Calculated properties

## CaCrO4 (I41/amd)
r²SCAN results
high-frequency dielectric constant: 3.41
ionic contribution to the dielectric constant: 4.60
index of refraction: 1.85
birefringence: 0.104
reflectivity below the band gap: 0.089
electronic contribution to the polarizability: 8.70 Å³ per formula unit